Computed values

[optB88-vdW//r2SCAN+rVV10] a-TiO₂ (4.1 OH/nm²), tetrakis(dimethylamido)hafnium adsorbed on a full inhibitor layer of ethanol (bound by EtOH + OH* → C2H5O* + H2O; 4.1 per nm²), surface cell area 1.46 nm² (remark: not checked against measurements; one patch of a glass that a learned potential made): molecular adsorption energy (negative if bound) = -1.81 eV
[HSE06 on r2SCAN geometries] amorphous In-Ga-Zn oxide (In:Ga:Zn = 10:1:1), In atom (bonded to 6 O; to 5 O without the defect; 2.80 Å from the defect) at interstitial H (charge -1; as a hydroxyl; nearest metals Ga at 2.4 Å, In at 2.8 Å, In at 3.0 Å, In at 3.1 Å and In at 3.1 Å) (remark: such values missed their lab check, which had only other elements; a learned potential made the glass; metals trap two of the electrons, and in HSE06 such forms are almost never as stable as charge +1; includes a lasting rearrangement of the glass): quadrupole coupling C_Q of ¹¹⁵In = 421 MHz
[rev-vdW-DF2] one Pb atom on free-standing pristine monolayer 1H-TaS2 (remark: the same calculation in r2SCAN+rVV10 missed its lab check): binding energy (at its deepest site, against the free atom, positive if bound) = 3.78 eV, energy relative to the free atom (at the transition state for passing through) = 2.62 eV, energy relative to bulk Pb (at its deepest site) = -0.63 eV, energy relative to bulk Pb (at the transition state for passing through) = 5.77 eV
[rev-vdW-DF2] H₂ surface species on a RuAl(100) slab with aluminum termination: H-H bond length within the adsorbate = 0.75 Å
[HSE06 on r2SCAN geometries] amorphous In-Ga-Zn oxide (In:Ga:Zn = 2:1:1), O atom (bonded to 1 In and 2 Ga at 1.82 to 2.13 Å), defect-free, quenched sample 1 (remark: such values missed their lab check; a learned potential made the glass): quadrupole coupling C_Q of ¹⁷O = 3.70 MHz
[HSE06 hybrid DFT] interstitial H atom in the vicinity of the a-ZrO₂/a-Al₂O₃ interface, host a-Al₂O₃, depth from interface 1: 0.6 Å, bonded neighbors: 1 O at q = +1, 2 Zr at q = -1 (remark: one site in one model): net spin moment (charge state -1) = 0.00 μB, length of the H atom's shortest bond, to Zr (charge state -1) = 1.972 Å, intrinsic atomic orbital (IAO) charge of the H atom (charge state -1) = -0.25 e
[ωB97X-D3(BJ)] gaseous MoHCl2⁻, quintet, anion of: dichlorohydridomolybdenum: Mo-H distance = 1.725 Å, Mo-Cl distance (center to ligand) = 2.415 Å, Cl-Mo-Cl angle = 154 degrees, Cl-Mo-H angle = 103 degrees
[HSE06 on r2SCAN geometries] Ge (space group Fd-3m, #227), interstitial F at the 30° Shockley partial, Burgers vector 1/6⟨112⟩, line along ⟨110⟩, glide plane (111), core structure: glide set, with its core atoms paired along the line, one defect per 16.1 Å of line (remark: the same calculation in r2SCAN missed its lab check in Si; an electronic state is unsure): binding energy to the dislocation (positive if they attract, Fermi level 0.11 eV above the valence band) = 0.75 eV, binding energy to the dislocation (positive if they attract, Fermi level 0.61 eV above the valence band) = 0.74 eV
[r2SCAN meta-GGA] grain-boundary diffusion of Cu along the (10-13)[1-210] symmetric tilt boundary of hcp Ru (remark: this method missed its lab check): energy of the substitutional Cu above the most stable state of Cu there = 0.00 eV, energy of the pair of substitutional Cu and a vacancy on Ru sites above the most stable state of Cu there = 1.92 eV
[RPBE//r2SCAN+rVV10] hydroxylated monoclinic HfO₂(-111) with 2.3 terminal and 2.3 bridging OH/nm², reaction O-H* + Zr(NMe2)4 → O-Zr(NMe2)3* + HNMe2 (first ligand exchange), 1.31 nm² supercell (remark: not checked against measurements; includes a rearrangement after desorption): desorption energy of the gaseous product = -1.30 eV
[rev-vdW-DF2] CH₄* dissociation to CH₃* and H* on NiSi(010) with mixed Ni/Si termination (indexed with b < a < c): C-H distance in the transition state (breaking bond) = 1.77 Å, magnitude of the transition state's imaginary frequency (rigid slab) = 526 cm-1, net Bader charge on the adsorbate in the transition state = -0.21 e, zero-point correction to the forward barrier = -0.11 eV
[ωB97X-D3(BJ)] gaseous NiCp2⁺, doublet, cation of: bis(cyclopentadienyl)nickel (remark: a structure keeps a stray imaginary mode): Hirshfeld charge on the Ni atom = 0.24 e, Hirshfeld charge on each cyclopentadienyl ligand = 0.38 e, Hirshfeld spin population on the Ni atom = 0.65, Hirshfeld spin population on each cyclopentadienyl ligand = 0.17
[ωB97M-V//PBE0-D3(BJ)] gas-phase reaction RuI4 → RuI3 + I (remark: not checked against measurements; unsure, as CCSD(T) disagrees): bond dissociation enthalpy at 298 K = 138.9 kJ/mol, Gibbs energy of reaction at 298 K and 1 bar = 90 kJ/mol, Gibbs energy of reaction at 500 K and 1 bar = 55 kJ/mol, Gibbs energy of reaction at 700 K and 1 bar = 20 kJ/mol
[PBE0-D3(BJ) on r2SCAN+rVV10 geometries] SiO₂ with an amorphous structure, one triplet O2 molecule, at the bottleneck of one simulation cell, in a ring of 9 Si and 9 O, centered 2.66 Å from the nearest atom of the unperturbed glass, shortest O–O contact 2.73 Å (remark: not checked against measurements; a learned potential made the glass; the search can miss sites where the gas takes an electron or reacts): barrier to permeation (highest point of the easiest path through the glass, relative to the free gas) = 0.01 eV, barrier to diffusion (highest point of the easiest path through the glass, relative to the lowest site) = 0.19 eV
[r2SCAN+rVV10] (11-20)-plane 180° domain wall of wz-Al₀.₆₆₇Yb₀.₃₃₃N, armchair IDB, one random alloy configuration, 240 sites: lattice constant a (of a single domain) = 3.330 Å, lattice constant c (of a single domain) = 5.092 Å
[rev-vdW-DF2//r2SCAN+rVV10] AlN(10-10) with each surface Al terminated by one F and each surface N by one H, etch step *AlF + *NH + HF(g) → *AlF-F + *NH-H (HF splitting its H-F bond over AlF and NH), cell area 0.93 nm² (remark: not checked against measurements): adsorption energy before reaction (negative if bound) = -0.46 eV, reaction energy (from the separated reactants to the product) = 0.99 eV